DFT results

At the r²SCAN+rVV10 level, the Re₃Co (101̄0) surface (P6₃/mmc, no. 194) (4.6 Å thick film) shows a DOS within ~0.2 eV of EF of 0.974 states/eV per atom.

At the DFT (PBE) level, Mg₅In (P6̄2m, no. 189) shows a DOS within ~0.4 eV of EF of 0.386 states/eV per atom.

At the DFT (LDA) level, the (010) surface of Ge2N2O (Cmc21) (5.8 Å film) shows a computed Eg (direct) of 1.439 eV.

At the DFT (PBE) level, Nb₂AsP (Cm, no. 8) shows an a-axis length of 12.07 Å, a unit-cell parameter b of 3.398 Å, a c-axis lattice parameter of 6.841 Å, a theoretical density of 7.194 g/cc, an avg. NN distance rNN of 2.561 Å and a cell angle beta (conventional cell) of 106.3 °.